First-principles data

* orthorhombic Ba₂InSbTe₅ (Pnma, orthorhombic): r²SCAN+rVV10 with independent particles and HSE06's gap, at long wavelengths long-wave birefringence by independent particles 0.439, long-wave refractive index by independent particles 3.22